crystal & symmetry & case & theory & remark & calculated band gap [eV] & measured \\
\hline
DyZnPO & R-3m & - & HSE06 hybrid DFT & 4f levels left out & 1.97 & - \\
Pt5Cd & P4/mmm & - & r2SCAN meta-GGA & - & 0.00 & - \\
SnSb2Te4 & R-3m & - & r²SCAN+rVV10 & - & 0.34 & - \\
Sc17Ir6VO36 & P1 & - & HSE06 hybrid DFT & - & 3.20 & - \\
orthorhombic lanthanum titanium trioxide & Pnma & - & r²SCAN+U & - & 1.05 & band gap 0.2 eV (orthorhombic perovskite, Mott gap) \\
ScGaO3 & C2/m & - & HSE06 hybrid DFT & - & 5.31 & - \\
Sr7PbTa32O88 & P312 & - & HSE06 hybrid DFT & - & 4.45 & - \\
La3BiO6 & P21/m & - & HSE06 hybrid DFT & - & 4.06 & - \\
ilmenite-type magnesium metastannate & - & start: r²SCAN & GW (G0W0@r²SCAN) & - & 5.45 & MgSnO3 (phase not stated): optical gap 3.38 eV (film, direct allowed, spray-deposited from 1:1 Mg:Sn solution, annealed at 500 C, Tauc plot) \\
SrRu3O9 & P21/m & - & r2SCAN meta-GGA & - & 0.00 & - \\
BiCdS2Cl & Pnma & - & HSE06 hybrid DFT & - & 2.82 & - \\
ScSbO4 & P21/c & - & HSE06 hybrid DFT & - & 4.64 & - \\
Cu2HgSiTe2Se2 & C2 & - & HSE06 hybrid DFT & - & 0.84 & - \\
LiMg3(PO4)(P2O7) & Pnma & - & HSE06 hybrid DFT & - & 7.47 & - \\
silica (SiO2) & C2/m & - & HSE06 hybrid DFT & - & 7.45 & SiO2 (amorphous, fused silica): band gap 9.0 eV (298 K) \\
copper vanadium telluride (Cu3VTe4) & P-43m & - & r²SCANh & - & 1.25 & - \\
Ba15Zr4Ti12SnO48 & Cm & - & HSEsol & - & 3.13 & - \\
Mg4ZnSe5 & R3m & - & G0W0 with spin-orbit coupling & - & 3.47 & - \\
Rb3BaNb4(PO4)8 & C2/m & - & DFT (PBEsol) & - & 0.00 & - \\
La2O2Te & I4/mmm & - & HSE06 hybrid DFT & - & 2.82 & - \\
CaZrV2O8 & I-4m2 & - & DD-r²SCANH with spin-orbit coupling & - & 4.84 & - \\
Zr2AlC MAX phase & P63/mmc & - & r²SCANh & - & 0.00 & - \\
Sr8Hg7ZnS16 & P-1 & - & HSEsol & - & 3.18 & - \\
Ag8Zn16Al7BO32 & I-42m & - & r²SCANh & - & 1.62 & - \\